Within vdW-DF2, La4YSe5 (110) (space group I4/mmm) (8.9 Å film) is found to have a near-Fermi-level density of states (DOS, window half-width ≈ 0.2 eV) of 0.651 states/eV per atom.

Within HSE03, La5Ag4 (010) (space group C2/m) (4.0 Å film) is found to have a near-Fermi-level density of states (DOS, window half-width ≈ 0.2 eV) of 1.194 states/eV per atom.

Within HSE06, La2Sb (010) (space group Pnma) (10.1 Å film) is found to have a near-Fermi-level density of states (DOS, window half-width ≈ 0.2 eV) of 0.906 states/eV per atom.

Within WC, Au5Sn4 (001) (space group I4/m) (8.1 Å film) (remark: doubtful) is found to have a near-Fermi-level density of states (DOS, window half-width ≈ 0.2 eV) of 0.401 states/eV per atom.

VO (11-20) (space group R-3m) (9.2 Å film) was studied in PBEsol (remark: doubtful), where its near-Fermi-level density of states (DOS, window half-width ≈ 0.2 eV) equals 0.650 states/eV per atom, its near-E_F spin polarization equals 21.94 % and its maximum spin magnetic moment on a single atom equals 1.060 Bohr magnetons.

LaCuIn (10-10) (space group P-62m) (19.3 Å film) was studied in PBEsol, where its near-Fermi-level density of states (DOS, window half-width ≈ 0.2 eV) equals 0.754 states/eV per atom.

Within r2SCAN, PuNiC2 (space group Amm2) is found to have a near-Fermi-level density of states (DOS, window half-width ≈ 0.2 eV) of 0.728 states/eV per atom, a ⟨v_F⟩ of 1.642 10⁵ m/s, a near-E_F spin polarization of 60.41 % and a maximum spin magnetic moment on a single atom of 4.681 Bohr magnetons.

The (010) surface of ScHf5C6 (space group C2/m) (9.8 Å film) was studied in r²SCAN+SOC, where its near-Fermi-level density of states (DOS, window half-width ≈ 0.2 eV) equals 0.351 states/eV per atom.

Within r2SCAN, Fe3Ni2 (100) (space group Pmna) (6.0 Å film) is found to have a near-Fermi-level density of states (DOS, window half-width ≈ 0.2 eV) of 0.943 states/eV per atom, a near-E_F spin polarization of -72.06 % and a maximum spin magnetic moment on a single atom of 2.955 Bohr magnetons.

Within LDA, Sc3Ir2Sn (101) (space group P4/mmm) (9.0 Å film) is found to have a near-Fermi-level density of states (DOS, window half-width ≈ 0.2 eV) of 0.602 states/eV per atom.

The (010) surface of Sc6ZnSe5 (space group C2/m) (5.7 Å film) was studied in PBEsol, where its near-Fermi-level density of states (DOS, window half-width ≈ 0.2 eV) equals 0.597 states/eV per atom.

WCr5 (110) (space group C2/m) (11.0 Å film) was studied in vdW-DF-cx, where its near-Fermi-level density of states (DOS, window half-width ≈ 0.2 eV) equals 1.020 states/eV per atom.